Relaxed structures from a DFT study of these cases:
- interstitial Br in WC (P-6m2)
- a neutral C vacancy in WC (P-6m2)
- Br trapped at a vacancy of C in WC (P-6m2)
- a neutral W vacancy in WC (P-6m2)
- Br trapped at a vacancy of W in WC (P-6m2)
- Br migration by the interstitial mechanism in WC (P-6m2); at rest Br takes a site of C and pushes that atom out

They can include metastable forms, forms that only their symmetry keeps from distorting, and reference structures, such as a clean host or a free molecule. Many lattices were held, and may come from another functional. Learned potentials proposed many of the starting structures, and made any amorphous part.

A supercell (1 Br, 64 C and 64 W atoms), relaxed in r2SCAN:
129
Lattice="0 0 11.3592 11.6671 0 0 -5.8336 10.104 0" pbc="T T T"
W 4.373 7.576 -0.001
C -0.058 1.697 1.403
C 5.889 1.696 1.403
C 8.75 1.681 1.406
C -1.477 4.226 1.409
C 1.423 4.24 1.405
C 4.409 4.239 1.405
C 7.31 4.225 1.41
C -2.916 6.728 1.41
C -0.001 6.742 1.413
C 2.916 6.726 1.424
C 5.834 6.741 1.413
C -4.381 9.235 1.417
C -1.453 9.235 1.417
C 1.458 9.261 1.42
C 4.374 9.261 1.421
Br 2.916 1.723 1.482
W 7.346 2.537 2.838
W 10.154 2.537 2.838
W 2.915 5.037 2.845
W -2.916 5.061 2.84
W -0.03 5.086 2.841
W 5.863 5.085 2.841
W -1.447 7.551 2.841
W 1.461 7.573 2.84
W 4.371 7.573 2.84
W 7.282 7.551 2.841
W 0.022 10.093 2.839
W 2.916 10.1 2.839
W 5.81 10.094 2.84
W 1.201 2.632 2.884
W 4.633 2.632 2.883
W -2.916 9.901 2.908
C 2.264 1.505 4.219
C 3.565 1.508 4.219
C -0.136 1.687 4.278
C 5.966 1.688 4.278
C 8.75 1.684 4.267
C -1.481 4.227 4.27
C 1.411 4.232 4.278
C 4.42 4.231 4.278
C 7.314 4.227 4.27
C -2.916 6.728 4.269
C 0.001 6.739 4.268
C 2.916 6.718 4.258
C 5.833 6.739 4.268
C -4.41 9.193 4.28
C -1.425 9.196 4.28
C 1.468 9.255 4.258
C 4.364 9.255 4.258
W 7.327 2.535 5.692
W 10.174 2.535 5.692
W 1.352 2.562 5.721
W 4.481 2.564 5.721
W 2.916 5.04 5.683
W -2.916 5.061 5.685
W -0.017 5.07 5.689
W 5.851 5.07 5.689
W -1.452 7.565 5.69
W 1.461 7.574 5.681
W 4.372 7.573 5.681
W 7.288 7.565 5.69
W -2.914 10.066 5.701
W 0.026 10.092 5.689
W 2.917 10.101 5.682
W 5.807 10.092 5.689
C -0.03 1.686 7.107
C 2.917 1.695 7.06
C 5.863 1.686 7.107
C 8.75 1.68 7.111
C -1.465 4.219 7.108
C 1.45 4.228 7.113
C 4.383 4.229 7.114
C 7.299 4.219 7.108
C -2.916 6.738 7.108
C 0.003 6.741 7.105
C 2.916 6.731 7.097
C 5.831 6.742 7.105
C -4.388 9.257 7.103
C -1.445 9.256 7.103
C 1.461 9.26 7.099
C 4.372 9.26 7.099
W 2.917 0.006 8.504
W 8.75 0 8.521
W 1.456 2.528 8.507
W 4.377 2.528 8.507
W 7.304 2.531 8.518
W 10.197 2.531 8.518
W -2.916 5.059 8.52
W -0.007 5.062 8.517
W 2.916 5.055 8.514
W 5.842 5.062 8.518
W -4.375 7.577 8.517
W -1.456 7.577 8.517
W 1.46 7.577 8.52
W 4.373 7.577 8.52
W 0.008 10.102 8.515
W 5.826 10.102 8.515
C -0.029 1.685 9.92
C 2.916 1.686 9.94
C 5.862 1.685 9.92
C 8.75 1.681 9.934
C -1.466 4.218 9.932
C 1.44 4.232 9.922
C 4.393 4.232 9.921
C 7.3 4.217 9.932
C -2.916 6.738 9.934
C 0.001 6.741 9.934
C 2.916 6.73 9.941
C 5.833 6.741 9.935
C -4.385 9.247 9.922
C -1.449 9.247 9.923
C 1.456 9.262 9.941
C 4.377 9.262 9.941
W 7.317 2.531 11.35
W 10.184 2.532 11.349
W 1.347 2.586 11.276
W 4.487 2.586 11.276
W -2.917 10 11.281
W 5.838 -0.001 11.352
W 11.662 0 11.352
W -2.916 5.059 11.355
W -0.015 5.072 11.352
W 2.916 5.051 11.356
W 5.85 5.072 11.352
W -1.453 7.568 11.353
W 1.46 7.577 11.358
W 7.288 7.568 11.353
W 2.916 10.103 11.356

A supercell (1 Br, 64 C and 64 W atoms), relaxed in r2SCAN:
129
Lattice="0 0 11.3592 11.6671 0 0 -5.8336 10.104 0" pbc="T T T"
W 5.833 -0.001 -0.001
C 2.943 1.698 1.412
C 5.833 1.682 1.415
C 8.722 1.698 1.412
C -1.492 4.243 1.407
C 1.49 4.242 1.407
C 4.39 4.212 1.409
C 7.278 4.212 1.409
C -2.913 6.735 1.407
C -0.001 6.746 1.415
C 2.913 6.734 1.407
C 5.834 6.707 1.408
C -4.359 9.209 1.4
C 4.358 9.208 1.4
C -1.464 9.268 1.422
C 1.463 9.268 1.422
Br 0 1.66 1.484
W 5.833 0.003 2.84
W 4.404 2.529 2.84
W 7.264 2.53 2.841
W 5.835 5.042 2.838
W -0.001 5.094 2.835
W 2.945 5.086 2.837
W 8.724 5.087 2.837
W 4.359 7.524 2.839
W 7.309 7.525 2.84
W -1.459 7.588 2.838
W 1.459 7.587 2.838
W -2.924 10.102 2.843
W 2.923 10.102 2.843
W 1.633 2.688 2.89
W 10.036 2.688 2.892
W 5.832 9.811 2.869
C 0.002 2.426 4.21
C -0.012 1.132 4.304
C 2.936 1.709 4.276
C 5.833 1.684 4.266
C 8.728 1.709 4.276
C 4.389 4.213 4.268
C 7.279 4.213 4.268
C -1.51 4.324 4.274
C 1.51 4.323 4.274
C -2.913 6.735 4.267
C 2.912 6.734 4.266
C 5.834 6.698 4.269
C -0.001 6.762 4.258
C -4.344 9.165 4.277
C 4.341 9.162 4.277
C -1.466 9.269 4.258
C 1.464 9.269 4.258
W 5.833 0.001 5.68
W 4.386 2.525 5.687
W 7.282 2.525 5.687
W 1.491 2.575 5.704
W 10.177 2.575 5.704
W 5.835 5.04 5.684
W 0 5.09 5.686
W 2.933 5.067 5.689
W 8.736 5.067 5.689
W 4.364 7.536 5.691
W 7.304 7.537 5.691
W -1.458 7.583 5.681
W 1.459 7.583 5.681
W -2.916 10.096 5.687
W 2.915 10.096 5.687
W 5.833 9.933 5.757
C 0 1.68 7.065
C 2.926 1.673 7.105
C 5.834 1.678 7.1
C 8.742 1.673 7.105
C -1.468 4.222 7.099
C 1.469 4.221 7.099
C 4.379 4.203 7.105
C 7.29 4.204 7.105
C -2.909 6.732 7.109
C 0 6.743 7.1
C 2.91 6.731 7.109
C 5.834 6.716 7.111
C -4.347 9.23 7.126
C 4.347 9.229 7.127
C -1.46 9.264 7.096
C 1.46 9.264 7.096
W -1.456 2.522 8.506
W 1.457 2.522 8.506
W 4.381 2.522 8.515
W 7.288 2.523 8.515
W 5.835 5.041 8.519
W 0 5.057 8.512
W 2.922 5.052 8.517
W 8.747 5.052 8.517
W -1.458 7.577 8.52
W 1.458 7.577 8.52
W 4.372 7.559 8.52
W 7.297 7.559 8.521
W -2.911 10.097 8.517
W 0 10.102 8.519
W 2.911 10.098 8.517
W 5.834 10.097 8.513
C 0 1.681 9.942
C 2.939 1.685 9.921
C 5.834 1.68 9.934
C 8.729 1.685 9.921
C -1.468 4.231 9.92
C 1.468 4.231 9.919
C 4.379 4.207 9.931
C 7.289 4.207 9.931
C -2.912 6.734 9.933
C 0 6.734 9.938
C 2.912 6.733 9.933
C 5.834 6.72 9.933
C -4.364 9.232 9.922
C 4.364 9.232 9.922
C -1.461 9.264 9.941
C 1.46 9.264 9.941
W 1.555 2.584 11.279
W 10.113 2.584 11.278
W -0.001 5.059 11.349
W 2.929 5.063 11.349
W 8.739 5.064 11.349
W 5.834 9.973 11.276
W 8.75 -0.001 11.355
W 4.393 2.525 11.352
W 7.276 2.525 11.352
W 5.835 5.042 11.354
W 4.368 7.55 11.351
W -1.458 7.58 11.356
W 1.458 7.58 11.356
W 7.301 7.551 11.351
W -2.916 10.103 11.355

A supercell (1 Br, 63 C and 64 W atoms), relaxed in r2SCAN:
128
Lattice="0 0 11.3592 11.6671 0 0 -5.8336 10.104 0" pbc="T T T"
W 5.833 -0.001 0
W -1.459 7.577 0
W 1.459 7.577 0
Br 0.001 1.683 1.42
C 2.938 1.704 1.42
C 5.834 1.686 1.42
C 8.729 1.704 1.42
C -1.487 4.217 1.42
C 1.486 4.217 1.42
C 4.386 4.215 1.42
C 7.282 4.215 1.42
C -2.919 6.733 1.42
C -0.001 6.73 1.42
C 2.919 6.734 1.42
C 5.834 6.722 1.42
C -4.383 9.232 1.42
C 4.382 9.233 1.42
C -1.463 9.263 1.42
C 1.462 9.264 1.42
W 2.916 -0.001 2.841
W 5.833 -0.001 2.84
W 8.751 -0.001 2.841
W 4.394 2.528 2.843
W 7.274 2.528 2.843
W 0 5.05 2.841
W 2.93 5.064 2.843
W 5.835 5.05 2.842
W 8.739 5.065 2.843
W -1.459 7.577 2.84
W 1.459 7.577 2.84
W 4.37 7.559 2.843
W 7.299 7.559 2.843
W 1.57 2.59 2.929
W 10.099 2.588 2.929
W 5.833 9.973 2.929
C 0 1.683 4.266
C 2.945 1.683 4.279
C 5.834 1.682 4.264
C 8.722 1.682 4.279
C -1.472 4.234 4.279
C 1.472 4.234 4.279
C 4.382 4.212 4.266
C 7.286 4.212 4.266
C -2.916 6.736 4.264
C 0 6.733 4.257
C 2.916 6.736 4.264
C 5.834 6.728 4.266
C -4.361 9.237 4.279
C 4.36 9.237 4.279
C -1.461 9.262 4.257
C 1.46 9.262 4.257
W 1.461 2.526 5.694
W 4.383 2.526 5.685
W 7.285 2.526 5.685
W 10.207 2.526 5.694
W 0 5.057 5.687
W 2.922 5.056 5.685
W 5.834 5.051 5.681
W 8.746 5.056 5.685
W -1.458 7.577 5.679
W 1.458 7.577 5.679
W 4.373 7.569 5.685
W 7.295 7.57 5.685
W -2.912 10.1 5.687
W 0 10.102 5.679
W 2.912 10.1 5.687
W 5.834 10.1 5.694
C 0 1.683 7.099
C 2.923 1.682 7.099
C 5.834 1.68 7.099
C 8.745 1.681 7.099
C -1.46 4.215 7.099
C 1.46 4.215 7.099
C 4.377 4.21 7.099
C 7.29 4.21 7.099
C -2.914 6.737 7.099
C 0 6.737 7.099
C 2.914 6.737 7.099
C 5.834 6.733 7.099
C -4.371 9.257 7.099
C -1.458 9.261 7.099
C 1.457 9.26 7.099
C 4.371 9.257 7.099
W 1.461 2.527 8.505
W 4.383 2.526 8.514
W 7.285 2.526 8.513
W 10.207 2.526 8.505
W 0 5.057 8.512
W 2.922 5.056 8.513
W 5.834 5.051 8.517
W 8.746 5.056 8.513
W -1.458 7.577 8.52
W 1.458 7.577 8.52
W 4.373 7.569 8.513
W 7.295 7.57 8.514
W -2.912 10.1 8.512
W 0 10.102 8.519
W 2.912 10.1 8.512
W 5.834 10.1 8.505
C 0 1.683 9.933
C 2.945 1.683 9.92
C 5.833 1.682 9.934
C 8.722 1.682 9.92
C -1.472 4.234 9.92
C 1.472 4.234 9.919
C 4.382 4.213 9.933
C 7.286 4.212 9.933
C -2.916 6.736 9.934
C 0 6.733 9.942
C 2.916 6.736 9.935
C 5.834 6.728 9.933
C -4.361 9.237 9.92
C 4.36 9.237 9.919
C -1.461 9.262 9.942
C 1.46 9.262 9.942
W 1.57 2.59 11.27
W 10.099 2.589 11.269
W 5.833 9.974 11.27
W 2.917 -0.001 11.358
W 8.751 -0.001 11.357
W 4.394 2.528 11.356
W 7.274 2.528 11.356
W 0 5.05 11.357
W 2.93 5.064 11.356
W 5.835 5.05 11.357
W 8.739 5.065 11.356
W 4.37 7.559 11.356
W 7.299 7.559 11.356

A supercell (1 Br, 64 C and 63 W atoms), relaxed in r2SCAN:
128
Lattice="0 0 11.3592 11.6671 0 0 -5.8336 10.104 0" pbc="T T T"
W 5.829 0 0
W 1.444 2.544 0
W 4.378 2.527 0
W 7.288 2.53 0
W -1.454 2.551 0
W 2.916 5.046 0
W 5.836 5.046 0
W 0.005 5.059 0
W 8.749 5.051 0
W 4.344 7.541 0
W -4.351 7.569 0
W -1.449 7.576 0
W 1.457 7.576 0
W -2.907 10.081 0
W 2.87 10.095 0
C 2.915 1.682 1.401
C 5.834 1.686 1.421
C 8.747 1.688 1.409
C -1.458 4.217 1.415
C 1.466 4.216 1.417
C 4.378 4.208 1.421
C 7.292 4.209 1.423
C -2.911 6.732 1.416
C 0.006 6.739 1.42
C 2.914 6.723 1.418
C 5.836 6.731 1.408
C -1.449 9.264 1.417
C 1.447 9.265 1.418
C 0.004 1.814 1.506
C -4.26 9.201 1.505
C 4.267 9.199 1.537
W 0.014 0.008 2.824
W 5.833 0.002 2.841
W -1.454 2.542 2.843
W 1.463 2.54 2.844
W 4.379 2.528 2.841
W 7.29 2.529 2.84
W 2.92 5.049 2.841
W 5.836 5.048 2.84
W -2.915 5.053 2.84
W 0.004 5.061 2.842
W -4.36 7.573 2.842
W -1.448 7.575 2.842
W 1.459 7.578 2.843
W -2.902 10.101 2.843
W 8.732 0.005 2.851
W 4.372 7.559 2.851
C 0.004 1.684 4.256
C 2.922 1.687 4.272
C 5.835 1.687 4.259
C 8.75 1.687 4.268
C -1.456 4.214 4.263
C 1.46 4.214 4.263
C 4.379 4.208 4.258
C 7.293 4.21 4.258
C -2.912 6.736 4.262
C 0.004 6.738 4.259
C 2.916 6.734 4.263
C 5.837 6.735 4.268
C -4.373 9.266 4.256
C -1.454 9.261 4.262
C 1.456 9.262 4.263
C 4.383 9.266 4.255
W 0.007 0.003 5.679
W 2.921 0.003 5.679
W 5.835 -0.001 5.679
W 8.754 0.003 5.679
W -1.457 2.526 5.679
W 1.463 2.527 5.679
W 4.378 2.527 5.679
W 7.294 2.527 5.679
W -2.914 5.053 5.679
W 0.003 5.054 5.679
W 2.918 5.052 5.679
W 5.837 5.052 5.679
W -4.374 7.579 5.679
W -1.454 7.579 5.679
W 1.462 7.579 5.679
W 4.38 7.579 5.679
C 0.004 1.684 7.102
C 2.922 1.687 7.087
C 5.835 1.687 7.1
C 8.75 1.687 7.091
C -1.456 4.214 7.096
C 1.46 4.214 7.096
C 4.379 4.208 7.1
C 7.293 4.21 7.1
C -2.912 6.736 7.097
C 0.004 6.738 7.099
C 2.916 6.734 7.096
C 5.837 6.735 7.09
C -4.373 9.266 7.102
C -1.454 9.261 7.097
C 1.456 9.262 7.096
C 4.383 9.266 7.103
W 0.014 0.008 8.535
W 5.833 0.002 8.517
W 8.732 0.005 8.508
W -1.454 2.542 8.516
W 1.463 2.54 8.515
W 4.379 2.528 8.517
W 7.29 2.529 8.519
W 2.92 5.049 8.517
W 5.836 5.048 8.518
W -2.915 5.053 8.519
W 0.004 5.061 8.517
W -4.36 7.573 8.516
W -1.448 7.575 8.517
W 1.459 7.577 8.516
W 4.372 7.559 8.508
W -2.902 10.101 8.515
C 4.266 9.198 9.822
C 5.834 1.686 9.938
C 0.004 1.815 9.853
C -1.458 4.217 9.943
C 1.466 4.216 9.941
C 4.378 4.208 9.937
C 7.292 4.209 9.935
C -2.911 6.732 9.943
C 0.006 6.739 9.938
C 2.914 6.723 9.941
C -4.26 9.201 9.854
C -1.449 9.264 9.941
C 1.447 9.265 9.941
C 2.915 1.682 9.957
C 8.747 1.688 9.95
C 5.836 6.731 9.951
Br 5.515 9.923 11.355
